Simulation summary

InN (indium nitride), Si replacing N (SiN); r²SCAN; Si local moment for q = +4 (PAW sphere): 0.05 μB